Simulation summary

the Al4PAsSb2 (11-20) surface (P3m1, trigonal) (thickness t = 8.3 Å) was studied in EV93, where its ionization energy equals 4.8 eV.
the intermetallic Ti2CoPd (110) surface (P4/mmm, tetragonal) (thickness t = 9.9 Å) was studied in LDA, where its calculated band gap equals 0.0 eV.
Within r2SCAN, substitutional Sn on the Ti site (Sn_Ti) in a sheet of ZrTi3Se8 (zirconium titanium selenide) (on 1 of 9 sublattice sites) is found to have a unit-cell edge length a of 7.311 Å, a geometric thickness (center to center of the outermost atoms) of 3.179 Å, an avg. dopant–NN distance (6 neighbors) of 2.703 Å and a relative change in area per atom of 1.537 %.
Within rev-vdW-DF2, the Ba2N2At (010) surface (C2/c, monoclinic) (thickness t = 8.8 Å) (remark: doubtful: it includes the strain energy of another functional's geometry) is found to have a surface energy per unit area of 0.5 J m-2.
NaAg2InCl6 (R3) was studied in r2SCAN, where its unit-cell edge length a equals 6.809 Å and its length of lattice vector c equals 18.16 Å.
Within r²SCAN+SOC, ScAgTe2 (scandium silver telluride) (P-42_1m, tetragonal) (remark: doubtful: it includes the strain energy of another functional's geometry) is found to have a formation energy per atom of -0.9 eV/atom.
Eu2CoS2Te2O14 (P-1, triclinic) was studied in PBEsol, where its maximum local spin moment equals 6.365 μB.
A neutral Sb-on-In antisite defect (Sb_In) (site 2 of 3) in In3GaAl4Sb8 (indium gallium aluminum antimonide) (Pm, monoclinic) (supercell size: 32 atoms, reference: pure elements) was studied in LDA (remark: doubtful: it includes the strain energy of another functional's geometry), where its E_f equals 1.4 eV.
Substitutional B on the Si site (B_Si) in Hf2ZrSiC4 (P3m1, trigonal) (on 1 of 4 sublattice sites) was studied in HSE06+SOC, where its calculated largest spacing between adjacent energy levels near the Fermi level equals 0.717 eV, its calculated electronic gap between occupied and empty levels equals 0.717 eV, its total magnetic moment per cell equals 0.999 μB, its maximum local spin moment equals 0.298 μB and its maximum absolute site-resolved orbital moment m_orb equals 0.001 μB.
Within HSE06, the intermetallic Sc4IrBi2 (101) surface (I4/mcm, tetragonal) (thickness t = 12.3 Å) is found to have a calculated band gap of 0.0 eV.
Within SevenNet-l3i5 (machine-learned potential), the (001) surface plane of Ca3InN3 (calcium indium nitride) (Cmcm, orthorhombic) (thickness t = 5.0 Å) is found to have a surface energy per unit area of 0.5 J m-2.
A neutral Mo vacancy in Sc3MoN4 (P2/c) (32-atom cell) was studied in r²SCAN+SOC, where its DOS within ~0.4 eV of E_F equals 0.186 states/eV per atom.
the intermetallic SrGa2Al (001) surface (Pnma, orthorhombic) (thickness t = 11.4 Å) was studied in r²SCAN+D3(BJ), where its surface energy per unit area equals 1.0 J m-2.
Within r²SCAN+SOC, the (0001) surface plane of Pd3AuSn2Sb6 (palladium gold tin antimonide) (R-3, rhombohedral) (thickness t = 3.8 Å) is found to have a DOS within ~0.2 eV of E_F of 0.381 states/eV per atom.
Within PET-OMAD-S (machine-learned potential), intermetallic MgTiRhPt (P-42m, tetragonal) is found to have an atomic volume of 15 Å3/atom.
Within PBEsol, a neutral Se monovacancy (V_Se) (3-fold site) in CaCr2Se4 (calcium chromium selenide) (P2/m, monoclinic) (supercell of 28 atoms) is found to have a total magnetic moment per cell of 24 μB and a maximum local spin moment of 2.979 μB.
Substitutional Cu on the Cd site (Cu_Cd) in CdInSbS (R3m, rhombohedral) (on 1 of 7 sublattice sites) was studied in r²SCAN+D3(BJ)-ATM+SOC (remark: doubtful), where its substitution energy E_sub equals 1.2 eV.
Within rev-vdW-DF2, a neutral As-on-In antisite defect (As_In) (site 1 of 5) in In5AlAs4Sb2 (P1, triclinic) (supercell size: 24 atoms, reference: pure elements) (remark: doubtful: it includes the strain energy of another functional's geometry) is found to have an E_f of 1.4 eV.
Within r2SCAN, C substituting for N (next to 2 Al, 1 Ga and 1 In) in InGaAl3N5 (Cm) (1 in 15) (remark: doubtful) is found to have a calculated electronic gap between occupied and empty levels of 0.476 eV.
The (100) surface plane of In5GaSb6 (indium gallium antimonide) (C2, monoclinic) (thickness t = 20.5 Å) was studied in r²SCAN+D4, where its CBM depth below vacuum equals 4.1 eV.
Within HSE06@PBE, Mg3Zn5CdSe9 (magnesium zinc cadmium selenide) (P31m, trigonal) is found to have a calculated band gap of 2.4 eV.
Within PBEsol, the (101) surface plane of Ti4CrGe3 (titanium chromium germanide) (I4/mcm, tetragonal) (thickness t = 6.6 Å) (remark: doubtful) is found to have an average nearest-neighbor distance of 2.527 Å, a geometric slab thickness excluding atomic radii of 5.470 Å and a minimum nearest-neighbour distance of 2.323 Å.
Within r2SCAN, substitutional As on the N site (As_N) (site 1 of 3) in Hf2Zr4CN5 (Pmmm, orthorhombic) (on 1 of 20 sublattice sites) is found to have a DOS within ~0.4 eV of E_F of 0.305 states/eV per atom.
A neutral La monovacancy (V_La) in La2ZnCrO6 (lanthanum zinc chromium oxide) (R-3, rhombohedral) (supercell of 40 atoms) was studied in r2SCAN, where its total magnetic moment per cell equals 5 μB and its maximum local spin moment equals 1.623 μB.